First-principles data

formula & space group & system & method & remark & result \\
\hline
the reaction SiCl* → Cl* + Si* on Si-terminated tetragonal MoSi2(112) & - & - & RPBE//rev-vdW-DF2 & the surface itself rearranges; the saddle has no imaginary mode on a rigid slab; the saddle is mainly another motion than the bond's breaking & activation barrier from the adsorbed reactant 0.35 eV \\
aqueous cleavage of the Sn-O bond of Sn(OH)3-OSn(OH)3 (a cluster model of SnO2) by oxalic acid & - & 3 additional explicit water molecules, 1 M etchant, pathway in which the metal first binds the incoming group & ωB97M-V/C-PCM//B3LYP-D4 & this method missed its lab check; includes the metal's uptake of water; the metal may hold too few waters; forms with a further bridge, which can be much lower, were left out & Gibbs energy of the third intermediate relative to the separated reactants (with the bond whole and a new group other than water on the metal, 25 °C) -152.8 kJ/mol; Gibbs energy of the product complex relative to the separated reactants (25 °C) -106.3 kJ/mol \\
two H at a single O vacancy site in amorphous In Ga oxide with In and Ga in the atomic ratio 2:1 & - & E$_{F}$ = E$_{C}$, 8 sampled sites capable of trapping electrons & r²SCAN & a learned potential made the glass; not checked against measurements & share of sites whose stable charge is +2 100 % \\
monoclinic ZrO$_{2}$ & No. 14 & Si replacing Zr (SiZr), charge state 0 & r²SCAN & - & Bader charge of O (one atom 3.2 Å from the defect's centre) -1.36 e; Bader charge of Zr (one atom 3.4 Å from the defect's centre) 2.66 e; Bader charge of O (one atom 3.5 Å from the defect's centre) -1.31 e; Bader charge of Zr (mean over 2 atoms 3.5 Å from the defect's centre) 2.67 e; Bader charge of O (one atom 3.7 Å from the defect's centre) -1.36 e; Bader charge of Zr (one atom 3.9 Å from the defect's centre) 2.67 e \\
monoclinic HfO2 & P21/c & Sc on Hf's site, charge -1, no free-carrier scattering, 1e20 defects/cm³, averaged over directions & HSE06 (partly with r2SCAN force constants) + T-matrix and Boltzmann transport & the same calculation in r2SCAN missed its lab check on dopants that give free carriers; the defect's scattering is probably a little low; the host's anharmonic force constants fit less well than usual & reduction of the lattice thermal conductivity at 300 K 6.4 %; added thermal resistivity at 300 K 5.2 m K/kW \\
elementary step CH$_{3}$Cl* → CH$_{3}$* + Cl* at the Al/Ir-terminated (110) surface of IrAl & - & - & harmonic transition-state theory on RPBE//rev-vdW-DF2 & - & log10 of the backward rate constant in s⁻¹ (300 °C, per site at unit coverages) -1.8; log10 of the reaction probability per collision from the gas (300 °C) -10.4 \\
isolated neutral K–W atom pair & - & head-on impact, CM-frame energies, lowest electronic state obtained & scalar-relativistic r2SCAN & not checked against measurements & distance of closest approach (at 300 eV) 0.841 Å; distance of closest approach (at 1000 eV) 0.606 Å; distance of closest approach (at 3000 eV) 0.4298 Å \\
gas-phase reaction Se(NEt2)2 → Se(NHEt)(NEt2) + C2H4 & - & - & transition-state theory on ωB97M-V//PBE0-D3(BJ) & not checked against measurements & log10 of the high-pressure rate constant in s⁻¹ (200 °C) -17.0; log10 of the high-pressure rate constant in s⁻¹ (300 °C) -11.7; log10 of the high-pressure rate constant in s⁻¹ (400 °C) -7.9 \\
gas-phase reaction Zn(OiPr)2 + HF → ZnF(OiPr) + iPrOH & - & - & transition-state theory on ωB97M(2)//PBE0-D3(BJ) & not checked against measurements; the saddle lies below the separated products; the reactants first form a complex; the barrier from the reactants' complex may be much higher & log10 of the rate per molecule in s⁻¹ under 100 Pa of the co-reactant (300 °C) 6.6; log10 of the rate per molecule in s⁻¹ under 100 Pa of the co-reactant (400 °C) 6.0 \\
reaction ZrOF$_{2}$(g) + e⁻ → ZrOF(g) + F⁻(g) & - & - & CCSD(T)//ωB97X-D3(BJ) & not checked against measurements & thermochemical threshold energy at 0 K 3.17 eV \\
W adatom (single) on W(110), top layer W_3Ta in composition & - & - & r2SCAN+rVV10 & this method missed its lab check on metal adatoms; the added element's arrangement is assumed & adsorption energy from the free atom (negative if bound) -6.952 eV \\
Ba$_{3}$Ti$_{2}$O$_{7}$ (Ruddlesden-Popper) & - & stress-free, space group Fmm2, the ideal Ruddlesden-Popper cell's axes a ≤ b & LDA & not checked against measurements; functionals disagree on how polar it is; the cell is polar, so this may be a frozen ferroelectric's response & ionic polarization from formal charges 6.0 μC/cm² \\